Calculated properties

Calculations on the aqueous cleavage of the Sc-N bond of ScCl2(H2O)-NHSc(OH)2(H2O) (a cluster model of ScN) by water (3 further explicit waters, in pure water, hydrolysis) with ωB97M-V/SMD//B3LYP-D4 (remark: this method missed its lab check; the change with temperature is unreliable; the metal has fewer neighbors than in many solids, so may react far more easily than its film; the metal may hold too few waters; ωB97M-V's barriers on metals are below measured ones; forms with a further bridge, which can be much lower, were left out) yield a Gibbs energy barrier at 80 °C (largest rise from the reactants or any minimum reached first) of 70.0 kJ/mol, a log10 of the Eyring rate per bond in s⁻¹ (80 °C, in pure water) of 2.5, a Gibbs energy barrier at 160 °C (largest rise from the reactants or any minimum reached first) of 72.2 kJ/mol and a log10 of the Eyring rate per bond in s⁻¹ (160 °C, in pure water) of 4.2.